Simulation summary

wurtzite-structure GaN containing 16.7 at.% magnesium and 16.7 at.% tin relative to total cations, 0 GPa, Ga32Mg8Sn8N48 quasirandom supercell, single configuration
functional: HSE06 hybrid DFT
remark: not checked against measurements
lattice parameter a: 3.265 angstrom
lattice constant c: 5.272 angstrom

amorphous In-Ga-O with In:Ga = 2:1, O atom (neighbours Ga at 1.81 Å (which has 4 O), In at 2.05 Å (6 O), In at 2.08 Å (6 O); 3.52 Å from the defect) at an O vacancy (charge +2; the missing O was bonded to 2 In and 1 Ga; nearest metals Ga at 1.9 Å, In at 2.5 Å, In at 2.8 Å, In at 3.2 Å and In at 3.6 Å)
functional: r2SCAN meta-GGA
remark: such values missed their lab check; a learned potential made the glass; includes a lasting rearrangement of the glass
¹⁷O quadrupolar coupling constant C_Q: 4.60 MHz
quadrupole asymmetry parameter η: 0.15

aqueous-phase hydrolysis of the Si-O linkage by H3O⁺ in the Si(OSiH3)(OH)2-OSiH3 cluster representing SiO2, 4 additional explicit H₂O, etchant at 1 mol L⁻¹, associative reaction path
functional: PBE0-D3(BJ)/SMD//B3LYP-D4
remark: this method missed its lab check; probably too high, as the hydronium must stay beside the bond
overall free-energy barrier ΔG‡ (25 °C, largest climb from the reactants or any earlier minimum): 83.2 kJ/mol
per-bond log10 TST rate (rate in s⁻¹) for 1 M etchant at T = 25 °C: -1.8

dissociation of MoP(PF3)3* into MoP(PF3)2* and PF3* on Mo/N-terminated β-Mo2N(001)
functional: r²SCAN+rVV10//rev-vdW-DF2
remark: this method puts whole depositions too far uphill
reaction energy for separately adsorbed reactants and products: 0.26 eV

a-InGaZnO4 (cooling rate 3 K/ps), Zn atom (bonded to 5 O; 2.44 Å from the defect) at interstitial H (charge -1; as a hydroxyl; nearest metals Ga at 2.4 Å, Zn at 2.4 Å, In at 2.5 Å, In at 2.8 Å and Ga at 3.3 Å)
functional: r2SCAN meta-GGA
remark: such values missed their lab check; a learned potential made the glass; it may ionize in a larger cell; metals trap two of the electrons, and in HSE06 such forms are almost never as stable as charge +1; includes a lasting rearrangement of the glass
⁶⁷Zn quadrupolar coupling constant C_Q: -18.9 MHz
quadrupole asymmetry parameter η: 0.78

Si(001)–SiO2 interface subjected to a biaxial compression of 1.5%, Si atom (bonded to 3 Si at 2.36 to 2.38 Å; 0.0 Å from the defect's centre; 0.5 Å into the Si from the interface) at a Si dangling bond (backed by three Si) (charge -1; 0.5 Å into the Si from the interface) in a stack
functional: HSE06 ΔSCF
remark: atoms' shifts narrowly missed their lab check; one small model of the interface; the frozen core made Si's shifts 12% too large in test molecules
silicon 2p core-electron binding energy relative to its average inside the Si with the defect absent: -1.42 eV

HfO2 on SiO2/Si(001), O vacancy (charge 0; 3.5 Å into the amorphous HfO2 from the SiO2/HfO2 interface nearest the channel's upper face; nearest its centre are Hf at 2.0 Å, Hf at 2.0 Å and Hf at 2.2 Å) in a stack
functional: PBEsol on HSE06 geometries
remark: atoms' shifts narrowly missed their lab check; one small model of the interface
mean defect-induced chemical shift of the oxygen 1s binding energy (initial state, 2 atoms at 2.8 Å from the defect centre): 0.06 eV
initial-state O 1s core-electron binding energy shift (ΔCEBE) induced by the defect on one atom lying 3.0 Å from its centre, the lower in value of 2 classes at that radius: -0.02 eV
initial-state ΔBE(O 1s) due to the defect (single atom, higher ΔBE of 2 site types 3.0 Å from defect center): 0.07 eV
O 1s ΔBE due to the defect (initial state, single atom, r = 3.1 Å from the defect centre): 0.02 eV
Hf 4f ΔBE due to the defect (initial state, single atom, r = 3.2 Å from the defect centre): -0.02 eV
O 1s ΔBE due to the defect (initial state, single atom, r = 3.5 Å from the defect centre): 0.00 eV

amorphous Ga2O3, Ga atom (with a share of the trapped electrons; neighbours O at 2.11, 2.17 and 2.18 Å; nearest metal Ga at 3.08 Å; 3.15 Å from the defect) at interstitial H (charge -1; as a hydroxyl; nearest metals Ga at 2.5 Å, Ga at 2.6 Å, Ga at 2.9 Å, Ga at 3.2 Å and Ga at 3.2 Å)
functional: r²SCAN ΔSCF
remark: not checked against measurements; a learned potential made the glass; it may ionize in a larger cell; metals trap two of the electrons; without the cell's charged background, about 0.2 eV higher per unit of positive charge
Ga 2p binding energy relative to the average for gallium in the defect-free film: -1.69 eV

tetragonal BaTiO3 (P4mm), Ag on Ti's site, in the growth that favours it most, with chemical potentials relative to the elements of 0 eV for Ag and -8.88 eV for Ti
functional: r²SCAN with HSE06 band edges
remark: the perfect host is probably unstable at 0 K; not checked against measurements
defect formation energy of the +1 charge state for EF at the valence band edge: 1.86 eV
defect formation energy of the 0 charge state for EF at the valence band edge: 2.53 eV
defect formation energy of the -1 charge state for EF at the valence band edge: 3.39 eV
defect formation energy of the -2 charge state for EF at the valence band edge: 4.71 eV
defect formation energy of the -3 charge state for EF at the valence band edge: 6.68 eV
formation energy with the Fermi level at midgap: 1.40 eV

reaction Ru(acac)2(CO)2* + H* → Ru(acac)(CO)2* + Hacac* on Al-terminated RuAl(100), Hacac: acetylacetone (enol), acac: acetylacetonate
functional: harmonic transition-state theory on rev-vdW-DF2
remark: this method missed its lab check on barriers; the barrier may be too low, as DFT didn't follow the whole path; the barrier may be far too high, as the path may not begin at the reactant's lowest pose; only an estimate, as no saddle converged
log10 of the forward rate constant in site⁻¹ s⁻¹ at 200 °C and unit coverages: -3.3
log10 of the forward rate constant in site⁻¹ s⁻¹ at 300 °C and unit coverages: -0.2
log10 of the forward rate constant in site⁻¹ s⁻¹ at 400 °C and unit coverages: 2.0

diamond cubic Si (Fd-3m), Au on Si's site next to interstitial Li, charge +1, spin 3/2, about C3v symmetry, nucleus: Si with 3 Si at 2.34 Å and 1 Au at 2.42 Å, 2.42 Å from the atom with the most spin
functional: HSE06 hybrid DFT
remark: the ground state is unsure
Voronoi atomic spin population ρ: 0.276 electrons
spin-up minus spin-down s occupation in the atom's PAW sphere: 0.006 electrons
p contribution to the site's PAW-sphere spin magnetisation: 0.104 electrons
integrated d spin density inside the atomic PAW sphere: 0.008 electrons

rutile GeO2, complex formed by a F atom occupying an O lattice site and a Si atom occupying a Ge lattice site, charge +1, C2v symmetry, local vibrational mode: the 2nd highest of 2, in a phonon gap
functional: HSE06 at r²SCAN's lattice
remark: its lab check passed, but had no case like this; may lie within the host's longitudinal optical band
harm. freq.: 478 cm-1